formula, space group, method, remark, energy of mixing from Ga2Te5 and Ga2S5 in the C2/m structure [meV/atom]
Ga2TeS4, #12, r²SCAN+D3(BJ), doubtful: the cell and its end members may not have kept one structure, -141.8